First-principles data

Sr2CaAsPO8 (R3m) | MACE-MPA-0 (machine-learned potential) (remark: doubtful: the cell and its end members may not have kept one structure) | energy of mixing from Sr2CaP2O8 and Sr2CaAs2O8 in the R-3m structure: 5.419 meV/atom